trigonal Y$_2$Pt$_4$InGa (P-3m1), (10-10) surface, slab thickness = 11.5 Å; v2-sregTM; E$_{vac}$ − E$_F$: 3.78 eV
monoclinic CsRbO$_2$Cl (Cm), (010) surface, slab thickness = 9.7 Å; PBEsol; E$_{vac}$ − E$_F$: 3.95 eV
HfMoSn2Se8, Bi substituting for Sn in a sheet, 1 in 6; HSE06 (remark: doubtful: a reported test of magnetic order or of stability may not show what is said of it); E$_{vac}$ − E$_F$: 5.61 eV
Ti$_3$V, film with its surfaces parallel to the (110) planes, ca. 11 Å thick, outermost titanium exchanged for tantalum; HSE06; E$_{vac}$ − E$_F$: 3.64 eV
tetragonal Y$_4$Ga$_2$N (I4/mmm), (001) surface, slab thickness = 7.4 Å; LDA; E$_{vac}$ − E$_F$: 2.99 eV
monoclinic Ag$_2$BrCl$_3$ (Pm), nanosheet, 3 monolayers; v2-sregTM (remark: doubtful); E$_{vac}$ − E$_F$: 6.88 eV
rhombohedral LaNiCu$_2$ (R3m), (11-20) surface, slab thickness = 6.2 Å; PBEsol; E$_{vac}$ − E$_F$: 3.66 eV
SrPdAuAs$_2$, film with its surfaces parallel to the (100) planes, with a thickness of about 9 Å, orientation given in the ordered crystal's own axes; HISS+SOC; E$_{vac}$ − E$_F$: 4.20 eV
monoclinic Ta$_2$Mo$_3$S$_{10}$ (Cm), nanosheet, 2 monolayers; rev-vdW-DF2; E$_{vac}$ − E$_F$: 6.00 eV
V8W (I4/mmm), (101) surface, 5.7 Å film; PBEsol; E$_{vac}$ − E$_F$: 3.92 eV
Ti8Zn (I4/mmm), (001) surface, 7.8 Å film; BEEF-vdW; E$_{vac}$ − E$_F$: 3.87 eV
monoclinic Sr$_3$In$_4$Ga$_2$ (C2/m), (010) surface, slab thickness = 7.3 Å; r²SCAN; E$_{vac}$ − E$_F$: 3.52 eV
orthorhombic Pt$_3$Sn$_2$ (Pnma), (110) surface, slab thickness = 8.9 Å; PBEsol; E$_{vac}$ − E$_F$: 4.77 eV
cubic AuBi (Fm-3m), (110) surface, slab thickness = 14.4 Å; r2SCAN+SOC; E$_{vac}$ − E$_F$: 4.43 eV
TaS$_2$, Bi-on-S substitution in a sheet, 1 out of 24; r²SCAN (remark: doubtful); E$_{vac}$ − E$_F$: 5.08 eV
trigonal Mg$_3$Y$_2$Au$_4$ (P-3m1), (10-10) surface, slab thickness = 16.4 Å; r2SCAN+D3(BJ) (remark: doubtful: the cells may differ in a second way, such as a distortion that only some of them made, so their differences needn't come from the stated change); E$_{vac}$ − E$_F$: 3.42 eV
YB6 (Pm-3m), (110) surface, 14.4 Å film; PBEsol; E$_{vac}$ − E$_F$: 5.27 eV [observed: YB6 (Pm-3m): work function 2.2 eV (apparent (Richardson) work function, thermionic emission)]
Y$_3$Rh$_2$Sn, film with its surfaces parallel to the (101) planes, about 10 Å thick, orientation given in the ordered crystal's axes, with iridium in place of the outermost rhodium; mBEEF; E$_{vac}$ − E$_F$: 3.39 eV
MgPdF4, (010) film, about 13 Å thick ({110} on the underlying tetragonal axes), with H for the outermost F; SG4; E$_{vac}$ − E$_F$: 5.73 eV
monoclinic La$_2$Ag$_2$O$_5$ (C2/m), (100) surface, slab thickness = 6.1 Å; r2SCAN+D3(BJ); E$_{vac}$ − E$_F$: 4.83 eV
khatyrkite (Al$_2$Cu), (101) surface, slab thickness = 3.8 Å; LDA; E$_{vac}$ − E$_F$: 4.64 eV
tetragonal NiAl$_5$ (P4/mmm), (110) surface, slab thickness = 7.9 Å; LDA; E$_{vac}$ − E$_F$: 4.42 eV
cubic W (Pm-3n), (311) surface, slab thickness = 3.6 Å; PBEsol; E$_{vac}$ − E$_F$: 4.70 eV [observed: W (Im-3m): work function 4.55 eV ((311) face, 300 K, thermionic electron beam method)]
NbMnCoGa, (110) film, about 10 Å thick; PBEsol; E$_{vac}$ − E$_F$: 4.62 eV
tetragonal CrAl$_8$ (I4/mmm), (001) surface, slab thickness = 7.8 Å; PBEsol; E$_{vac}$ − E$_F$: 4.39 eV
BaMg2AuAg (I4mm), (100) surface, 8.9 Å film; r²SCAN; E$_{vac}$ − E$_F$: 3.25 eV
tetragonal Co$_4$PdAl$_5$ (P4/mmm), (110) surface, slab thickness = 4.0 Å; PBEsol; E$_{vac}$ − E$_F$: 4.84 eV
Ti2MoGe2Si4 (C222), (001) surface, 13.1 Å film; HSEsol; E$_{vac}$ − E$_F$: 3.78 eV
LaCoGeN (P4/nmm), (100) surface, 9.6 Å film; v2-sregTM; E$_{vac}$ − E$_F$: 3.20 eV
Fe$_6$Co$_5$Ni, film with its surfaces parallel to the (10-10) planes, ~10 Å thick ({211} of the parent cubic lattice); HSE12s (remark: doubtful); E$_{vac}$ − E$_F$: 3.86 eV
monoclinic La$_2$WMoC$_3$ (Cm), (010) surface, slab thickness = 5.1 Å; rev-vdW-DF2; E$_{vac}$ − E$_F$: 3.11 eV
TaIr$_2$, film with its surfaces parallel to the (010) planes, ~12 Å thick; HSE06; E$_{vac}$ − E$_F$: 5.02 eV